| formula | symmetry | system | theory | remark | result |
|---|---|---|---|---|---|
| ordered MoSi0.5Ge0.5 | P2_1, #4 | - | GGA-PBE | - | smallest interatomic separation 2.439 Å |
| Fe2CoNi intermetallic | P4/mmm, #123 | (1 1 0) surface, t_film = 8.2 Å | revPBE | - | electronic density of states near the Fermi level (within about 0.2 eV) 0.711 states/eV per atom; spin polarization P close to the Fermi level -65.02 %; largest local spin magnetic moment μ_spin 3.026 μ_B |
| ordered MnS0.5Se0.5 | R-3m, #166 | neutral Se vacancy defect, 28-atom host supercell | DFT-LDA | - | total spin magnetic moment of the cell 0.007 μ_B; largest local spin magnetic moment μ_spin 4.313 μ_B |
| TiAl intermetallic | P-6m2, #187 | (11-20) surface, t_film = 5.8 Å | PET-OMat-S (machine-learned potential) | - | surface energy 1.44 J m-2 |
| ordered In0.5Al0.25Ga0.25As0.75Sb0.25 | Pmm2, #25 | Sn substituting for In, 1-in-8 replacement | PET-OMAD-S (machine-learned potential) | - | substitution energy E_sub 0.36 eV |
| ordered ZnS0.75Se0.25 | Cm, #8 | (0 1 0) surface, t_film = 9.6 Å | GGA-PBEsol | - | average nearest-neighbor distance ⟨dNN⟩ 2.296 Å; extent of the slab's atomic coordinates along the surface normal 8.251 Å; smallest interatomic separation 2.230 Å |
| Hf2Ta3 intermetallic | C2/m, #12 | (1 1 0) surface, t_film = 8.8 Å | DFT-LDA | - | surface energy 2.61 J m-2 |
| scandium indium gallium nitride ScIn3Ga2N6 | Cm, #8 | - | GGA-PBEsol | - | volumetric mass density 6.119 g/cc; average nearest-neighbor distance ⟨dNN⟩ 2.017 Å; unit-cell parameter a 12.49 Å; b-axis length 3.403 Å; c 8.081 Å; cell angle beta (conventional cell) 104.4 deg |
| Ge2SbGaTe4Se | P3m1, #156 | - | rVV10 | - | formation enthalpy -0.14 eV atom⁻¹ |
| AlPO4 | P2_1, #4 | (0 0 1) surface, t_film = 9.0 Å | vdW-DF-cx | - | CBM depth below vacuum 4.15 eV |
| neodymium nickel silicide NdNi2Si2 | I4/mmm, #139 | (1 0 0) surface, t_film = 4.0 Å | GGA-PBEsol | doubtful | electronic density of states near the Fermi level (within about 0.2 eV) 1.632 states/eV per atom |
| NiPtAl14 | Cmmm | - | GGA-PBEsol | - | formation enthalpy -0.19 eV atom⁻¹ |
| ordered Ge0.25Si0.75C | P3m1, #156 | - | GGA-PBEsol | - | calculated widest DOS gap near the Fermi level EF 1.861 eV; calculated HOMO-LUMO energy gap ΔEHL 1.861 eV |
| cobalt palladium germanide CoPdGe2 | P2_1, #4 | (1 0 0) surface, t_film = 4.8 Å | GGA-PBE | - | vacuum work function 4.63 eV |
| hafnium carbide HfC | - | (110) film, ca. 10 Å thick, outermost carbon exchanged for nitrogen | DFT-LDA | - | calculated energy gap 0.00 eV |
| yttrium scandium nitride YSc5N6 | C2/m, #12 | - | GGA-PBE | - | volume per atom 12.1 A^3/atom |